Computed values

Formula  Space group  System  Theory  Remark  Result
β-carborundum  -  B incorporated on the C sublattice, 3C polytype, charge +1, spin 1, about C3v symmetry, nucleus: B with 4 Si at 1.93 to 2.02 Å, part of the defect and with the most spin  PBEsol on HSE06 geometries  the ground state is unsure  isotropic ¹¹B hyperfine coupling constant 7.70 MHz; dipolar hyperfine coupling T of ¹¹B (A∥ = a_iso + 2T) -7.95 MHz; ¹¹B quadrupolar coupling constant CQ -1.59 MHz; ∫(ρ↑ − ρ↓) dV over the atom's Voronoi cell 0.456 electrons
the reaction Ta(HF)NF* → TaNF* + HF* on N-terminated ε-TaN(10-11)  -  -  optB88-vdW//rev-vdW-DF2  the same calculation in rev-vdW-DF2 missed its lab check; freeing the products takes more than this barrier; a reactant or product has no intact minimum  activation barrier relative to the adsorbed reactant 0.33 eV
aqueous cleavage of the Hf-O bond of Hf(OH)3-OTi(OH)3 (a cluster model of doped or mixed HfO2) by HF with H3O⁺  -  3 further explicit waters, etchant at 1 mol/L, its parts already together, a path on which the metal first binds the new group  ωB97M-V/SMD//B3LYP-D4  this method missed its lab check; rough, as its top isn't a saddle; the metal has fewer neighbors than in many solids, so may react far more easily than its film; the metal may hold too few waters; ωB97M-V's barriers on metals are below measured ones; forms with a further bridge, which can be much lower, were left out  ΔE‡_elec(gas) contribution to ΔG‡ (25 °C) 117.5 kJ mol⁻¹; ΔΔG‡_solv (continuum model, 25 °C) -33.8 kJ mol⁻¹; contribution of the zero-point energy change to the free energy of activation at 25 °C -10.4 kJ mol⁻¹; thermal enthalpy term in the activation free energy at 25 °C -2.3 kJ mol⁻¹; ΔG‡ − ΔH‡ at 25 °C (entropic term, −TΔS‡) 3.2 kJ mol⁻¹
MeCHO adsorbed on bare monoclinic WO3(001)  -  coverage 0.92 per nm², intact  r²SCAN+rVV10  -  electronic adsorption energy ΔE_ads, exothermic negative -1.31 eV
pristine Mo(110)  -  MoCl5 adsorbed on a full inhibitor layer of p-toluidine (bound by toluidine → C7H8N* + ½ H2; 2.0 per nm²), less one molecule per cell,, 1.54 nm² cell  r²SCAN+rVV10  -  minimum Cl(molecule)–Mo(surface) distance 2.50 Å; closest-contact distance r_min from adsorbate Mo to surface Mo 2.58 Å; precursor Mo height above the top non-hydrogen atom of the undisturbed layer 0.1 Å; net Bader charge of the adsorbed molecule -1.91 e
one silicon atom incorporated at the iridium lattice site 0.8 Å below the IrSi (011) surface terminated by silicon  -  axes b < a < c  r²SCAN+rVV10 on rescaled rev-vdW-DF2 geometries  the same calculation in rev-vdW-DF2 missed its lab check on pure metals; metastable, as the impurity lies lower away from the site; reference state: a whole plane shifted sideways, so it may depend on the slab's size  segregation energy E_seg with respect to the same type of site at a depth of 3.5 Å (negative if this site is favoured) -0.41 eV
H-covered Si(001)-2×1  -  band of the wag of BH2 bonded to Ge and Si (one mode per cell) at the reacting site after the step BH3(g) + H* → BH2* + H2(g) (at a surface Ge atom next to Si), 2.4 nm² cell  PBEsol  not checked against measurements; the product may have lower forms  IR band intensity per simulation cell (electric field along the surface normal) 1.0 km/mol
ordered Hf0.5Zr0.5O2  No. 2  P in an interstitial position, an ordered alloy  r²SCAN with HSE06 band edges  a lower state may be missing  ZPL energy for hole capture by the -3 charge state 3.95 eV; reorganization energy for hole capture by the q = -3 defect 1.07 eV; ⟨ħω⟩ (h⁺ capture, initial q = -3) 49 meV; lower limit of the Huang-Rhys parameter for hole capture at q = -3 22.0; classical barrier for nonradiative hole capture in charge state -3 1.93 eV; free-to-bound emission linewidth at 300 K (hole capture in charge state -3) 0.63 eV
gallium mononitride  No. 186  wurtzite structure, under a constant hydrostatic pressure of 8 GPa, in tension along [0001], other stresses relaxed, stress and strain counted from the hydrostatic state  r2SCAN  not checked against measurements  ideal tensile strength (ITS, first local maximum in true stress) 44.7 GPa; nominal tensile strain at the stress maximum 15.8 %
GaMe3 adsorbed on amorphous HfO2 with 6.7 F per nm²  -  coverage 0.84 per nm², intact  ωB97M-V//r²SCAN+rVV10  not checked against measurements; one small patch, and a learned potential made the glass; the surface is metastable, as it has a lower form  electronic adsorption energy ΔE_ads, exothermic negative -1.27 eV
amorphous phase of In-Ga-Zn-O with 5:1:6 cation stoichiometry  -  Zn atom (bonded to 4 O; 2.95 Å from the defect) at interstitial H (charge -1; as a hydroxyl; nearest metals Zn at 2.3 Å, Zn at 2.4 Å, Zn at 2.8 Å, Zn at 2.8 Å and In at 2.8 Å)  r2SCAN  not checked against measurements; a learned potential made the glass; it may ionize in a larger cell; metals trap two of the electrons, and in HSE06 such forms are almost never as stable as charge +1; includes a lasting rearrangement of the glass; without the cell's charged background, about 0.2 eV higher per unit of positive charge; with the core hole its sign may differ  Zn 1s binding energy shift without final-state effects, relative to the Zn average in the defect-free film -0.28 eV; initial-state Zn 1s core-level binding energy shift relative to the same atom in the defect-free structure -0.05 eV
iridium  No. 225  manganese replacing iridium at the pure edge (1/2)⟨110⟩ dislocation, Burgers vector 1/2⟨110⟩, line along ⟨112⟩, glide plane (111), one defect per 9.4 Å of line  PBEsol  -  distance between Mn and its closest neighboring atom in the bulk 2.68 Å; Löwdin charge of Mn in the bulk 0.40 e; Hirshfeld-projected atomic moment of manganese at a bulk site, away from the dislocation 2.25 μ_B